Calculated properties

Compound	Symmetry	System	Method	Result
rhombohedral intermetallic Sc₄Rh₂CuZn	R3̄m	-	r2SCAN	unit-cell parameter a 4.592 angstrom; lattice parameter c 22.50 angstrom
monoclinic OsClBr₃	Cc	point defect Nb(Os), 1 in 6	r2SCAN+rVV10	unit-cell parameter a 7.232 angstrom; unit-cell edge length b 14.35 angstrom; lattice parameter c 6.194 angstrom; ⟨d⟩ from the doped site to its 6 NNs 2.539 angstrom; relative change in volume per atom 0.297 %
rhombohedral Y₆MoO₁₂ (yttrium molybdenum oxide)	R3̄	point defect La(Y), 1 in 12	HSE06	unit-cell parameter a 9.770 angstrom; lattice parameter c 9.363 angstrom; ⟨d⟩ from the doped site to its 7 NNs 2.442 angstrom; relative change in volume per atom 1.588 %
monoclinic AsNbO₄	Pc	-	HSE06	unit-cell parameter a 5.108 angstrom; unit-cell edge length b 5.488 angstrom; lattice parameter c 5.686 angstrom
trigonal Cd₅HgS₂Se₄	P3	point defect Ag(Cd) (next to 1 S and 3 Se), 1 in 15	r2SCAN	unit-cell parameter a 7.382 angstrom; lattice parameter c 7.020 angstrom; ⟨d⟩ from the doped site to its 4 NNs 2.589 angstrom; relative change in volume per atom -0.575 %
cubic intermetallic TiTaNbRh	F4̄3m	point defect Mo(Ta), 1 in 8	r2SCAN	unit-cell parameter a 6.361 angstrom; ⟨d⟩ from the doped site to its 8 NNs 2.741 angstrom; relative change in volume per atom -0.407 %
α-dicobalt silicide	-	point defect Ni(Si), 1 in 8	r2SCAN	unit-cell parameter a 4.833 angstrom; unit-cell edge length b 3.719 angstrom; lattice parameter c 7.027 angstrom; ⟨d⟩ from the doped site to its 10 NNs 2.400 angstrom; relative change in volume per atom 0.840 %
monoclinic Ca₃Pt₆PdB₂ (calcium platinum palladium boride)	C2/m	point defect Au(Pt), 1 in 18	r2SCAN	unit-cell parameter a 9.530 angstrom; unit-cell edge length b 5.508 angstrom; lattice parameter c 8.231 angstrom; ⟨d⟩ from the doped site to its 2 NNs 2.371 angstrom; relative change in volume per atom 0.562 %